{"compound": "monoclinic Zr₂P₄O₁₃S", "space_group": "C2", "method": "r²SCAN+rVV10", "net spin moment [μB per atom]": 0.00}